Calculated properties

compound & case & theory & remark & log10 of the forward rate constant in s⁻¹ (200 °C) & log10 of the forward rate constant in s⁻¹ (300 °C) & log10 of the forward rate constant in s⁻¹ (400 °C) \\
\hline
the reaction MoO2Cl2* → MoO2Cl* + Cl* on Mo(110) precovered with 3.6 C2H5 per nm² & 1.12 nm² cell & harmonic transition-state theory on optB88-vdW//rev-vdW-DF2 & the same calculation in rev-vdW-DF2 missed its lab check on clean surfaces' barriers; it may split as it lands; no saddle, and the path may rise further; may be too fast, as any rise to the separated fragments isn't counted & 11.3 & 11.6 & 11.8 \\